crystal & space group & measured & theory & remark & ΔEf [eV atom⁻¹] \\
\hline
Sc2IrNi3 & R-3m & - & DFT (r2SCAN) & - & -0.64 \\
monoclinic TiNb₃B₄ (titanium niobium boride) & Cm & - & SevenNet-l3i5 (machine-learned potential) & - & -0.81 \\
CaAlInO4 & P21/m & - & rMS-RPBEl & - & -2.31 \\
tetragonal intermetallic SrMg₂AuGa & I4mm & - & PET-OMAD-S (machine-learned potential) & - & -0.47 \\
rhombohedral Ta₂Mn₃Si (tantalum manganese silicide) & R3̄m & - & SevenNet-l3i5 (machine-learned potential) & - & -0.47 \\
orthorhombic TaNbP₂ (tantalum niobium phosphide) & Pmm2 & - & hybrid DFT (HSE06) & - & -1.15 \\
monoclinic AgBO₂ & C2/c & - & r²SCAN+rVV10 & - & -1.65 \\
tetragonal Ba₅CaGa₂O₂ (barium calcium gallium oxide) & I4/mmm & - & SevenNet-l3i5 (machine-learned potential) & - & -1.20 \\
cubic Sr₆SnGeNF & F4̄3m & - & DFT (PBEsol) & - & -1.17 \\
orthorhombic V₄TeSe & Imma & - & optB88-vdW & doubtful: it includes the strain energy of another functional's geometry & -0.28 \\
rhombohedral Ti₂RhN (titanium rhodium nitride) & R3̄m & - & DFT (r2SCAN) & - & -1.30 \\
orthorhombic SrGa₂S₂Se₂ & Cccm & - & PET-MAD-S 1.6+D3(BJ) (machine-learned potential) & - & -1.35 \\
tetragonal Hf₂Si (hafnium silicide) & I4/mcm & formation enthalpy -188.3 kJ/mol & hybrid DFT (HSE06) & - & -0.81 \\
ScTiSnN & P-6m2 & - & DFT (LDA) & doubtful: it includes the strain energy of another functional's geometry & -1.45 \\
rhombohedral B₆Ge & R3̄m & - & SCAN & doubtful: it includes the strain energy of another functional's geometry & 0.07 \\
tetragonal intermetallic V₂IrRh₅ & I4/mmm & - & DFT (LDA) & doubtful: it includes the strain energy of another functional's geometry & -0.41 \\